Simulation summary

1. Al3Ir4Ti (P4/mmm): PET-OMat-S (machine-learned potential) lowest optical-branch frequency at the BZ center (negative for an imaginary mode) 107.7 cm-1
2. Bi3O4I (P4/mmm): MACE-MPA-0 (machine-learned potential) lowest optical-branch frequency at the BZ center (negative for an imaginary mode) 29.53 cm-1
3. Au6CoPd (I4/mmm): PET-OMat-S (machine-learned potential) lowest optical-branch frequency at the BZ center (negative for an imaginary mode) 56.83 cm-1
4. BiTlLiCs (R3m): GGA-PBEsol lowest optical-branch frequency at the BZ center (negative for an imaginary mode) 46.76 cm-1
5. C12H24MnN6O2S4 (P21/c), at 2 GPa: MACE-MPA-0+D3(BJ) (machine-learned potential) lowest optical-branch frequency at the BZ center (negative for an imaginary mode) 26.79 cm-1
6. Cu4Ag3Ni (P2/m): EAM (force field) lowest optical-branch frequency at the BZ center (negative for an imaginary mode) -28.22 cm-1
7. TaO2 (I41/a), under +3% shear between [110] and [001]: HSE lowest optical-branch frequency at the BZ center (negative for an imaginary mode) 57.19 cm-1
8. Pt2Ag5 (I4/mmm): GGA-PBEsol lowest optical-branch frequency at the BZ center (negative for an imaginary mode) 45.49 cm-1
9. Al3Cu2CoNbScLi (Pm): GGA-PBEsol lowest optical-branch frequency at the BZ center (negative for an imaginary mode) 112.3 cm-1
10. Al2Sr3O6 (R-3c): MACE-MPA-0 (machine-learned potential) lowest optical-branch frequency at the BZ center (negative for an imaginary mode) 52.83 cm-1
11. AlZnCsP2 (C2/m): PET-MAD-S 1.6 (machine-learned potential) lowest optical-branch frequency at the BZ center (negative for an imaginary mode) 44.90 cm-1
12. HfZnPd6 (P4/mmm): PET-OMat-S (machine-learned potential) lowest optical-branch frequency at the BZ center (negative for an imaginary mode) 52.72 cm-1